DFT results

Calculations on AuCaP [P63/mmc] with isotropic Eliashberg theory in PBEsol yield a superconducting critical temperature T_c from the isotropic Eliashberg equations of 0.0 K.
Calculations on PtRb3H5 [P4/mbm] with r²SCAN yield a volumetric mass density of 4.26 g/cm^3, an E_hull (compound itself excluded from the hull) of 4 meV atom⁻¹ and an atomisation energy per atom of 2.60 eV/atom.